r2SCAN gives YAu2Zn2Ga (P-3m1) a formation energy of -0.5 eV/atom.
HSE06 gives Cs₂Cu₃ZrF₁₂ (No. 166) a theoretical least direct gap of 4.71 eV.
r2SCAN+U+rVV10 predicts that C6H10CoO6 (C2/c) has a nearest neighbours (H–O) of 0.99 Å, a nearest neighbours (H–C) of 1.08 Å, a nearest neighbours (C–O) of 1.26 Å and a nearest neighbours (Co–O) of 2.06 Å.
r2SCAN predicts that ZrRhIrIn (No. 119) has a states at the Fermi level of 0.25 per eV per atom.